Crystal	Case	Functional	Result
gaseous CaMe2	name: dimethylcalcium	ωB97M-V without VV10//ωB97X-D3(BJ)	total dipole moment 4.08 D
gaseous Sn(CH2SiMe3)Cl3	name: trichloro(trimethylsilylmethyl)tin	ωB97M-V without VV10//ωB97X-D3(BJ)	total dipole moment 4.05 D
gaseous LaOF	name: fluorooxolanthanum	ωB97M-V without VV10//ωB97X-D3(BJ)	total dipole moment 8.01 D
gaseous C8H22Cl2Ge3N2 (SMILES [CH3][Ge]([CH3])([CH3])[N]1CC[N]([Ge]([CH3])([CH3])[CH3])[Ge]1([Cl])[Cl])	from the crystal with space group Pbcn, 4 formula units per primitive cell, hypothetical packing copied from the Si analogue	rev-vdW-DF2	total dipole moment 2.87 D; ⟨Ge–Cl⟩ 2.180 Å; ⟨Ge–N⟩ 1.849 Å; ⟨Ge–C⟩ 1.957 Å
gaseous IrH	name: iridium monohydride	ωB97M-V without VV10//ωB97X-D3(BJ)	total dipole moment 1.66 D
gaseous [BiF3]2	-	PBE0-D3(BJ)	total dipole moment 2.77 D; highest occupied molecular orbital (HOMO) energy -9.93 eV; theoretical HOMO–LUMO gap 7.46 eV; zero-point energy (ZPE) 29.8 kJ mol⁻¹; standard entropy S° at 298 K 477 J/(mol K); harmonic frequency of the mode with the highest IR intensity 542 1/cm
isolated neutral O–Cs atom pair	lowest-energy state found, μ > 0 for Cs(δ+) polarity	scalar-relativistic r2SCAN	dipole at 0.5 Å internuclear separation 1.31 D; dipole at 0.6 Å internuclear separation 1.68 D; dipole at 0.7 Å internuclear separation 1.83 D; dipole at 0.8 Å internuclear separation 1.83 D; dipole at 0.9 Å internuclear separation 1.53 D; dipole at 1 Å internuclear separation 1.21 D
gaseous AgCl(C2H4)	-	PBE0-D3(BJ)	total dipole moment 7.18 D; highest occupied molecular orbital (HOMO) energy -7.24 eV; theoretical HOMO–LUMO gap 5.26 eV; zero-point energy (ZPE) 143.0 kJ mol⁻¹; standard entropy S° at 298 K 327 J/(mol K); harmonic frequency of the mode with the highest IR intensity 1003 1/cm
gaseous CdEt2	-	PBE0-D3(BJ)	total dipole moment 0.15 D; highest occupied molecular orbital (HOMO) energy -6.25 eV; theoretical HOMO–LUMO gap 5.82 eV; zero-point energy (ZPE) 337.1 kJ mol⁻¹; standard entropy S° at 298 K 386 J/(mol K); harmonic frequency of the mode with the highest IR intensity 3019 1/cm
gaseous Mo(NtBu)2Cl2	name: bis(tert-butylimido)dichloromolybdenum	ωB97M-V without VV10//ωB97X-D3(BJ)	total dipole moment 4.76 D
gaseous CoCl2(NHMe2)	-	PBE0-D3(BJ)	total dipole moment 5.97 D; highest occupied molecular orbital (HOMO) energy -7.53 eV; theoretical HOMO–LUMO gap 5.02 eV; zero-point energy (ZPE) 257.4 kJ mol⁻¹; standard entropy S° at 298 K 418 J/(mol K); harmonic frequency of the mode with the highest IR intensity 449 1/cm
gaseous Ir(cyclo[CH2CH2CHCHCH2CHCHCH])(EtCp)	-	ωB97X-D3(BJ)	permanent dipole moment 1.41 D